Calculated properties

Sr2RhCoSi2 (space group P-4m2) was studied in vdW-DF3-opt2, where its volume per atom equals 22.9 Å3/atom.

ZnPo (space group P63mc) (+2% biaxial strain in the (0001) plane) was studied in PET-MAD-S 1.6 (machine-learned potential), where its E(ε) − E(0) equals 6.580 meV per atom and its mean in-plane normal stress in the tension-positive convention equals 1.603 GPa.

Within r2SCAN+D3(BJ), C3H6O (space group P2_1/c) (at a pressure of 1.5 GPa) (remark: doubtful) is found to have a CBM effective mass of 2.91 m_e.

Within MS1, W2Co3Ag3 (space group Amm2) (at a pressure of 5 GPa) is found to have a DOS near EF (about ±0.2 eV) of 0.938 states/eV per atom.